DFT results

We ran RPBE//rev-vdW-DF2 on CH3CCH adsorbed on Al-terminated Al3Ti(110) (remark: the same calculation in rev-vdW-DF2 missed its lab check) and found that its adsorption energy, with more negative values meaning stronger binding is -1.09 eV and its ΔE_form (ref. CH₄(g) and H₂(g)) is 3.88 eV.
When the SiClI₂* → SiClI* + I* step on the Ni-terminated δ-Ni₂Si(100) slab (axes b < a < c) is calculated with RPBE//rev-vdW-DF2 (remark: a bond is so stretched that an adsorbate may be little more than its pieces; the path may not begin at the reactant's pose; no saddle was found on the path; the top lies below the separated reactants or products), the energy of the highest point on the proposed path relative to the adsorbed reactant is -0.02 eV.